LDA run on WS2 (P63/mmc), sheet, 3 layers finished: cleavage energy = 0.34 J/m2
PBE+D3(BJ) run on ordered GaTe₀.₅Se₀.₅ (P3m1, no. 156), isolated sheet, 4 layers finished: cleavage energy = 0.33 J/m2
r2SCAN+D3(BJ) run on AlSb (R3̄m, no. 166), isolated sheet, 1 layer (remark: doubtful: two programs disagree under rev-vdW-DF2) finished: cleavage energy = 0.46 J/m2
PET-OMat-S+D3(BJ) (machine-learned potential) run on Ga₃SeS₂ (C2/m, no. 12), isolated sheet, 1 layer finished: cleavage energy = 0.28 J/m2
PBE+D3(BJ) run on PbSiAs₂ (R3m, no. 160), isolated sheet, 3 layers finished: cleavage energy = 0.27 J/m2
rev-vdW-DF2 run on ordered InTe₀.₅Se₀.₅ (R3m, no. 160), isolated sheet, 3 layers finished: cleavage energy = 0.26 J/m2
MACE-MPA-0+D3(BJ) (machine-learned potential) run on PbSn₃O₄ (Pmm2, no. 25), isolated sheet, 2 layers finished: cleavage energy = 0.64 J/m2
LDA run on SnCuO₂ (P4mm, no. 99), isolated sheet, 1 layer (remark: doubtful: it includes the strain energy of another functional's geometry) finished: cleavage energy = 0.43 J/m2
LDA run on ordered NiSe₀.₅Te₀.₅ (P4mm, no. 99), isolated sheet, 1 layer finished: cleavage energy = 0.71 J/m2
r2SCAN+D3(BJ) run on ordered In₀.₇₅Ga₀.₂₅Te (Pm, no. 6), isolated sheet, 2 layers finished: cleavage energy = 0.25 J/m2
PBE+D3(BJ) run on CuGaI4 (C2/m), sheet, 3 layers finished: cleavage energy = 0.27 J/m2
PBE+D3(BJ) run on BiTeI (P3m1), sheet, 3 layers finished: cleavage energy = 0.34 J/m2
PBE+D3(BJ) run on TiZrNTe₂ (R3m, no. 160), isolated sheet, 1 layer finished: cleavage energy = 0.59 J/m2
PBE+D3(BJ) run on BiSbSeTe₂ (R3m, no. 160), isolated sheet, 1 layer finished: cleavage energy = 0.44 J/m2
MACE-MPA-0+D3(BJ) (machine-learned potential) run on β-MgCl₂, isolated sheet, 4 layers finished: cleavage energy = 0.21 J/m2
PBE+D3(BJ) run on Sb2S3 (C2/m), sheet, 2 layers finished: cleavage energy = 0.31 J/m2
LDA run on 1T-TiSe₂ (P3̄m1, no. 164), isolated sheet, 1 layer finished: cleavage energy = 0.30 J/m2
r2SCAN+D3(BJ) run on ordered Hf₀.₅Zr₀.₅SSe (Cm, no. 8), isolated sheet, 1 layer finished: cleavage energy = 0.33 J/m2
PBE+D3(BJ) run on SnGeSe4 (P2/m), sheet, 1 layer finished: cleavage energy = 0.38 J/m2
PET-OMat-S+D3(BJ) (machine-learned potential) run on YInTe₂Cl₂ (Pc, no. 7), isolated sheet, 1 layer finished: cleavage energy = 0.21 J/m2
rev-vdW-DF2 run on α-SnSe (Pnma), sheet, 2 layers finished: cleavage energy = 0.49 J/m2
PBE+D3(BJ) run on WSTe (R3m, no. 160), isolated sheet, 4 layers finished: cleavage energy = 0.88 J/m2
rev-vdW-DF2 run on orthorhombic AgF₂, isolated sheet, 4 layers finished: cleavage energy = 0.55 J/m2
rVV10 run on PbSiCTe (R3m, no. 160), isolated sheet, 2 layers finished: cleavage energy = 0.28 J/m2